AgP2VS6 (space group P2/c), two-dimensional (2D) nanosheet, 2 layers
functional: HSE06+D3(BJ)
remark: not the ground state; doubtful
EA: 5.17 eV

HfZr2TiS8, neutral S vacancy (site 8 of 8) in a sheet, 36-atom cell
functional: HSE06 hybrid DFT
remark: doubtful
EA: 5.01 eV

LiSeAsS (space group Cm), (010) surface, 13.2 Å film
functional: HSEsol
EA: 4.53 eV

ordered W0.5Mo0.5S0.5Se1.5 (space group P21/m), two-dimensional (2D) nanosheet, 2 layers
functional: r2SCAN+D3(BJ)
EA: 3.74 eV

KBr3 (potassium tribromide) (space group P-1), (001) surface, 21.0 Å film
functional: HSE06 hybrid DFT
EA: 4.19 eV

Ga3In3SeTe5 (space group Cm), two-dimensional (2D) nanosheet, 2 layers
functional: PBEsol+D3(BJ)
remark: doubtful
EA: 3.86 eV

SrCuAs, (11-20) film, about 8 Å thick (on the ordered crystal's own axes), with P for the outermost As
functional: HSE06 hybrid DFT
EA: 2.43 eV

Sn2CaS5 (space group P-1), (110) surface, 7.7 Å film
functional: OFR2
EA: 5.28 eV